Computed values

crystal, symmetry, theory, mean density of states in a window of roughly ±0.4 eV centred on EF [states/eV per atom]
NbSiC2, P63mc, PBE, 0.405